{"compound": "clean TiN(100)", "system": "surface Ti atom (bonded to 5 N, and to F of the adsorbate; 0.1 Å below the adsorbate-free surface's top heavy atom; one of 2 alike) beside reacted octafluorocyclobutane (split into C4F6 (on Ti) and 2 × F (on Ti)), at a coverage of 0.86/nm²", "method": "r2SCAN+rVV10", "remark": "other products may be lower", "Ti-N bond length (min) [Å]": 2.01, "longest Ti–N bond length [Å]": 2.12, "Ti–F(ads) bond length [Å]": 2.40}